Simulation summary

formula & symmetry & case & functional & remark & result \\
\hline
rearranged form of amorphous Ta2O5 with OH, after adsorbing 6.3 HCl per nm² & - & reaction HCl(g) → HCl(surface, split or whole), 1.27 nm² cell & RPBE//r2SCAN+rVV10 & not checked against measurements; a rebuilt layer, which a real surface needn't reach; one patch of a glass that a learned potential made; the starting surface has a lower form & mean reaction energy (from zero up to this coverage) -0.33 eV; mean reaction energy (from 4.7 per nm² up to this coverage) 0.08 eV \\
AlMo$_{3}$ & No. 223 & Ar interstitial migration & RPBE + harmonic transition-state theory on rescaled r2SCAN geometries and vibrations & not checked against measurements; most of the impurity would be trapped at vacancies, so a measured diffusivity would be lower & log10 of the diffusivity in m²/s (100 °C) -12.5; log10 of the diffusivity in m²/s (400 °C) -10.0; log10 of the diffusivity in m²/s (800 °C) -8.8; activation energy of diffusion (Arrhenius slope at 400 °C) 0.42 eV; log10 of the diffusion prefactor D0 in m²/s (400 °C) -6.8 \\
WSe$_{2}$ & - & primary W recoil, 2H polytype, bonded to 6 Se, 150-atom cell at 0 K, at r2SCAN+rVV10's lattice, kicked along [1 -0.71 -0.29 -0.73], 24° from pointing at a bonded neighbour, on a line that passes 1.0 Å from the Se atom 2.3 Å ahead, one trajectory after a recoil of 27.1 eV & RPBE on r2SCAN geometries & not checked against measurements & energy stored in the relaxed damage 8.24 eV \\
reconstructed bare monoclinic HfO$_{2}$(001) with O then replaced by S at 2.8 per nm² & - & recoil ejection of S from the surface, kick along the outward normal to the S atom, which has 2 S-Hf bonds to the surface and is outermost, 1.06 nm² cell at 0 K, one trajectory after a recoil of 8.662 eV & r2SCAN molecular dynamics & - & magnetic moment within the S's atomic spheres (at 7.59 fs) 0.00 μB; magnetic moment within the S's atomic spheres (at 15.97 fs) 0.00 μB; magnetic moment within the S's atomic spheres (at 24.22 fs) 0.00 μB; magnetic moment within the S's atomic spheres (at 36.74 fs) 0.41 μB; magnetic moment within the S's atomic spheres (at 53.17 fs) 0.80 μB; magnetic moment within the S's atomic spheres (at 71.17 fs) 0.88 μB \\
O interstitial defect near the interface between SiO$_{2}$ and the underlying Si$_{3}$N$_{4}$ & - & 1.5 Å into the amorphous Si3N4 from interface 2, bonded to 3 Si at charge +2, bonded to 2 Si at charge -2 & TASK & one site in one model; the defect moves or rebonds away from this site; its depth differs with its charge; the same calculation in HSE06 missed its lab check & effective correlation energy U (charge -1) 0.08 eV \\
zero-bias junction of w-Al$_{0.67}$Sc$_{0.33}$N(0001) with Ti-terminated TiN(111) on both sides & - & 8 cation planes thick, ordered alloy with zigzag chains of the rarer cation, rock-salt TiN strained to fit the film, abrupt single-domain model, with Ta in place of the metal of the electrode's first plane at its top interface, polarized away from the top interface & TASK on r2SCAN+rVV10 geometries & not checked against measurements; the electrode is strained by up to 5.6%; an electrode reconstructed & out-of-plane electric field in the film (negative if it opposes the polarization) 6.1 MV/cm \\
amorphous Ga-Zn oxide (Ga:Zn = 1:2) & - & O atom (bonded to 1 Ga and 2 Zn at 1.82 to 1.96 Å) (the lower in coupling of 2 such), defect-free, quenched sample 5 & r2SCAN with semicore states & such values missed their lab check; a learned potential made the glass & quadrupole coupling C_Q of ¹⁷O 4.82 MHz \\
Zn/La co-doped BaZrO$_{3}$ perovskite (1 Zn replacing Zr and 2 La replacing Ba per 8 f.u.) & - & lowest arrangement found, stress-free, space group P1, pseudocubic axes a ≤ b ≤ c & LDA & the same calculation in r2SCAN+rVV10 missed its lab check; the cell is polar, so this may be a frozen ferroelectric's response & soft-mode frequency along a 203 cm-1; soft-mode frequency along b 196 cm-1; soft-mode frequency along c 212 cm-1; soft-mode share of the ionic permittivity along a 0.12; soft-mode share of the ionic permittivity along b 0.13; soft-mode share of the ionic permittivity along c 0.09 \\
gaseous ZnEtCl & - & name: chloro(ethyl)zinc & G0W0@ωB97X-D3(BJ)//ωB97X-D3(BJ) & not checked against measurements & binding energy of occupied level 2 (counted from the highest, with levels of like energy grouped) 11.3 eV; binding energy of occupied level 3 (counted from the highest, with levels of like energy grouped) 12.8 eV; binding energy of occupied level 4 (counted from the highest, with levels of like energy grouped) 12.9 eV; binding energy of occupied level 5 (counted from the highest, with levels of like energy grouped) 13.2 eV; binding energy of occupied level 6 (counted from the highest, with levels of like energy grouped) 14.8 eV; binding energy of occupied level 7 (counted from the highest, with levels of like energy grouped) 15.4 eV \\
amorphous indium gallium zinc oxide (In:Ga:Zn = 1:4:1 in atomic ratio) with interstitial chlorine & - & - & DD-PBE0 & a learned potential made the glass; not checked against measurements; a lower hop is often missed; one hop doesn't show how mobile it is & standard deviation over sites of the lowest single-hop barrier (charge -1, Cl moves to another place) 0.60 eV \\
F-43m ZnTe containing 2.8×10²⁰ cm⁻³ of Al_Zn defects (1.56% of Zn sites) & - & periodic array of neutral dopants, at the undoped r2SCAN+rVV10 lattice, no spin-orbit coupling & TASK on r2SCAN geometries & not checked against measurements & shift of the valence band edge on doping (aligned at the host's cores) -0.028 eV; spectral weight kept by the valence band edge 98 %; share of the valence band edge on Al 0.1 %; shift of the conduction band edge on doping (aligned at the host's cores) -0.044 eV; spectral weight kept by the conduction band edge 97 %; share of the conduction band edge on Al 2.2 % \\
regular O atom near the interface of SiO2 on 4H-SiC(1-100) & - & 1.2 Å into the amorphous SiO2 from interface 2, total charge +1, reaction: H in a bond of the channel → H on the interface's O & HISS + transition-state theory with a kT/h prefactor & one path at one site in one model; the bonds that change differ from those named; not checked against measurements & log10 of the zero-point-corrected forward rate per second (at 125 °C) 2.3; log10 of the zero-point-corrected forward rate per second (at 400 °C) 6.9; log10 of the zero-point-corrected reverse rate per second (at 125 °C) -12.7; log10 of the zero-point-corrected reverse rate per second (at 400 °C) -2.0 \\
Ru & P63/mmc & Mg-O pair (Mg on Ru's site and interstitial O), 96-site supercell & RPBE on rescaled r2SCAN geometries & not checked against measurements; only an order of magnitude, with no vibrational entropy & log10 of the equilibrium pairing constant (the pairs' concentration over the product of the lone atoms', all per host atom, in dilute solution at 100 °C) 13.7; log10 of the equilibrium pairing constant (the pairs' concentration over the product of the lone atoms', all per host atom, in dilute solution at 400 °C) 7.6 \\
wurtzite ZnO & P63mc & Cu on Zn's site next to Sn on Zn's site, charge +2, spin 1/2, about C1 symmetry, nucleus: Zn with 4 O at 1.93 to 2.06 Å, 3.32 Å from the atom with the most spin & DD-PBE0 on HSE06 geometries & - & quadrupole coupling eQVzz/h of ⁶⁷Zn 19.6 MHz; net spin on the atom (in its Voronoi cell) 0.002 electrons \\
the reaction Ir(CH2CHCH2)(CO)3* → Ir(CH2CCH2)(CO)3* + H* on Ir(211) precovered with 2.2 CH2CHCH2 per nm² & - & 1.82 nm² cell & harmonic transition-state theory on r2SCAN+rVV10//rev-vdW-DF2 & the same calculation in rev-vdW-DF2 missed its lab check on clean surfaces' barriers; may be too fast, as any rise to the separated fragments isn't counted & log10 of the reaction probability per collision from the gas (300 °C, if the layer doesn't block it) 0.0 \\
AlOs & No. 221 & Hf on the Os site, rich limits set by the pure elements or spontaneous vacancies, ignoring other compounds & optB86b-vdW on r2SCAN geometries & not checked against measurements & solution energy (Os-rich, Hf from bulk Hf) 0.05 eV; solution energy (Al-rich, Hf from bulk Hf) -0.68 eV \\
N diffusion along the coincidence interface of Ir(111) with two sheets of graphene & - & matched at 13:16 surface cells, rotated by 13.9°, graphene strained by -0.5% and -0.5% & rev-vdW-DF2 & the same calculation in r2SCAN missed its lab check; an idealized interface & energy of the substitutional N above the most stable state of N there 1.31 eV; energy of the interstitial N above the most stable state of N there 0.00 eV \\
ferroelectric Pca2_1 Hf$_{0.5}$Zr$_{0.5}$O$_{2}$(001) film sandwiched between Ta-terminated TaN(111) electrodes under short-circuit conditions & - & 8 cation planes thick, ordered alloy, rock-salt TaN strained to fit the film, abrupt single-domain model, polarization counted from cubic fluorite, with 1/2 O added and 1/2 H added for each outermost cation at its top interface, polarized toward the top interface & TASK on r2SCAN+rVV10 geometries & not checked against measurements; an electrode reconstructed; an electrode reconstructed in the reference capacitor & shift of the top interface's electron barrier from the stoichiometric interface's -0.58 eV \\
the aqueous conversion of [Ba(C2H6O7P2)(H2O)7] (tricapped trigonal prismatic, singlet, ligand bound by 2 phosphoryl O, protonated at alcohol O and phosphoryl O ×2) to [Ba(C2H6O7P2)(H2O)5] (dodecahedral, singlet, ligand bound by 1 alcohol OH and 2 phosphoryl O, protonated at coordinated alcohol O and phosphoryl O ×2) & - & balanced by liquid water; ligand, in any protonation state: 1-hydroxyethane-1,1-diphosphonate & LC-ωPBE-D3(BJ)/SMD//B3LYP-D4 with no outer waters & not checked against measurements & standard Gibbs energy change at 25 °C -21.0 kJ/mol \\
gaseous CdH & - & name: cadmium monohydride & binary-encounter-Bethe (BEB) theory on G0W0 levels//ωB97X-D3(BJ) & not checked against measurements & electron energy at the peak of the ionization cross section 67 eV \\
Si0.5Ge0.5(100)-(2×1), with one F on each dimer atom & - & etch step F2(g) → F (on a further Ge) + F (on a further Si), with the surface's Ge-Si parted (the first reaction of F2 near the Si-Ge back bond of (*Ge)SiF3; once the site has reacted with 2 F2), near the site: one Ge atom starts bonded to Si at 2.36, Ge at 2.43, Ge at 2.44, Ge at 2.45 Å, 1.22 nm² cell & transition-state theory on HSE06-D3(BJ)//r2SCAN+rVV10 with a ωB97M-V cluster correction & r2SCAN+rVV10 missed its lab check on barriers; another bond may react more easily; one random arrangement of the alloy; the saddle may be that of another motion & log10 of the rate of crossing the barrier in s⁻¹ (from the gas at 1 Torr, per free site, 25 °C) 2.5; log10 of the rate of crossing the barrier in s⁻¹ (from the gas at 1 Torr, per free site, 250 °C) 2.9; log10 of the rate of crossing the barrier in s⁻¹ (from the gas at 1 Torr, per free site, 600 °C) 3.2 \\
hexagonal La$_{2}$O$_{3}$ & - & interstitial Br atom, in the lowest form on its migration path & HSE06 & not checked against measurements & relaxation volume (charge -1, Fermi level at the valence band top) 45.2 Å³; relaxation volume (charge -1, Fermi level at the conduction band bottom) 44.3 Å³ \\
c-In$_{2}$O$_{3}$ & - & complex of interstitial O and Ti on the In site, charge -1, C1 symmetry, local vibrational mode: the 3rd highest of 4 & r2SCAN & its lab check passed, but had no case like this & harmonic wavenumber 690 cm-1; harmonic wavenumber (¹⁸O in place of ¹⁶O at the defect's O) 685 cm-1 \\
Hf$_{0.5}$Zr$_{0.5}$O$_{2}$ in the monoclinic P21/c phase with cation-site fractions of 12.5% Gd and 6.25% Si and a compensating O-site vacancy fraction of 3.12% & - & stress-free, one quasi-random Hf13Zr13Gd4Si2O62 cell & HSE06 & not checked against measurements; 4f levels left out & calculated band gap (counting any defect levels) 5.23 eV \\
hydroxylated anatase TiO$_{2}$(001) surface (4.7 terminal OH/nm²) & - & Br atom (in Br2HOTi; bonded to Ti; one of 2 alike) of the adsorbed product of the step O-TiBr3* + H2O → O-TiBr2(OH)* + HBr (earlier: TiBr4 binds at O-H and loses Br as HBr), coverage 0.78 per nm² & PBEsol ΔSCF on r2SCAN+rVV10 geometries & its lab check passed, but had no case like this; the real surface's full reconstruction is left out; the product may have lower forms & core-level Br 3d5/2 binding energy (from the vacuum level of the adsorbate-free surface, calibrated to one measured line) 74.27 eV \\
4H-SiC & - & complex of the C vacancy and vanadium on the Si site, on the hexagonal site of C and the hexagonal site of Si, net spin 2 μB at charge +1 and 1 μB at charge 0 & HISS + one-dimensional multiphonon theory with HSE06 coupling & the spin is unsure; such values missed their lab check badly, and real capture can be far faster & direct multiphonon capture cross-section at 300 K (hole capture at charge 0) 5.6e-21 cm² \\
α-cristobalite SiO$_{2}$(101) in reconstructed form, with surface NH$_{2}$, after adsorption of 0.6 HCl per nm² & - & 1.63 nm² cell & r2SCAN+rVV10 & the surface is metastable, as it has a lower form & shift of the vacuum level from the unmodified surface (against the potential deep in the slab) 1.00 eV \\
amorphous indium gallium zinc oxide with an atomic ratio of In:Ga:Zn = 3:2:1 & - & O atom (of those within 4 Å) whose 1s level changes most at an O vacancy (charge 0) & r2SCAN with a full core hole & such values missed their lab check; a learned potential made the glass; some sites may ionize in a larger cell; some sites aren't minima in HSE06; some sites include a lasting rearrangement of the glass & centroid of the O K-edge absorption (over 528 to 548 eV, with 1 eV broadening, calibrated to ZnO's measured peak, mean over the 3 sites where it's bonded to 3 In) 538.24 eV; centroid of the O K-edge absorption (over 528 to 548 eV, with 1 eV broadening, calibrated to ZnO's measured peak, mean over the 7 sites where it's bonded to 1 In, 1 Ga and 1 Zn) 538.55 eV; shift of the onset of the O K-edge absorption (relative to the same atom without the defect, mean over 32 sites) -0.31 eV; shift of the onset of the O K-edge absorption (relative to the same atom without the defect, lowest of 32 sites) -1.02 eV; shift of the onset of the O K-edge absorption (relative to the same atom without the defect, highest of 32 sites) 0.30 eV; scatter (1σ) of the shift of the onset of the O K-edge absorption (over 32 sites) 0.29 eV \\
uncovered (110) face of molybdenum & - & band of the bend of NH bonded to C and two Mo (mixed with the bend of CH bonded to two C and two Mo; the highest in wavenumber of 3 such; one mode per cell) at the reacting site after the step aniline → NHPh* + H* (aniline dissociates at a bond to H), 1.1 nm² cell & r2SCAN+rVV10 & not checked against measurements; the product may have lower forms & infrared intensity (per cell, field normal to the surface) 1.7 km/mol \\
one niobium atom incorporated on the aluminum sublattice of RhAl at 4.3 Å below the Al/Rh-terminated (110) face & - & - & RPBE on rescaled rev-vdW-DF2 geometries & the same calculation in rev-vdW-DF2 missed its lab check on pure metals & substitution energy (Nb taken from solid Nb, Al returned to solid Al) 1.74 eV \\
NH-terminated TiN(111) (1 ML of NH on the sites of the next N layer) & - & C atom (in C4H10AlO; bonded to 3 H and Al) of the adsorbed product of the step N-H* + AlMe2(OiPr) → N-AlMe(OiPr)* + CH4, coverage 1.08 per nm² & PBEsol ΔSCF on r2SCAN+rVV10 geometries & not checked against measurements; an idealized termination; the product may have lower forms; the hole is probably overscreened in this small cell & core-level C 1s binding-energy shift (relative to C bonded to 3 H and Al in gaseous AlMe2(OiPr), after adding the adsorbate-free surface's work function) -2.89 eV \\
gas-phase proton-transfer reaction SiH$_{3}$N(CH$_{3}$)$_{2}$ + HBr → SiH$_{2}$BrN(CH$_{3}$)$_{2}$ + H$_{2}$ & - & - & transition-state theory with Eckart tunneling on PW6B95-D3(BJ)//ωB97X-D3(BJ) & the same calculation in ωB97M-V missed its lab check on rates & log10 of the rate constant in cm³ molecule⁻¹ s⁻¹ (100 °C, high-pressure limit) -27.1; log10 of the rate constant in cm³ molecule⁻¹ s⁻¹ (200 °C, high-pressure limit) -24.2; log10 of the rate constant in cm³ molecule⁻¹ s⁻¹ (300 °C, high-pressure limit) -22.3; log10 of the rate constant in cm³ molecule⁻¹ s⁻¹ (400 °C, high-pressure limit) -20.9 \\